First-principles data

Task: estimate the r2SCAN+rVV10 result for an F atom (bonded to 2 Ru of the surface) of reacted hexafluorobutadiene (split into F (on Ru) and C4F5 (on O and Ru)) on Ru(0001), with a quarter layer of O in hcp hollows (2×2) (coverage 0.99 per nm²) (remark: other products may be lower).
Answer: shortest adsorbate–surface F–Ru distance 2.12 angstrom, max. F-Ru bond length (adsorbate-substrate) 2.15 angstrom and height above the topmost non-hydrogen atom of the adsorbate-free surface 0.6 angstrom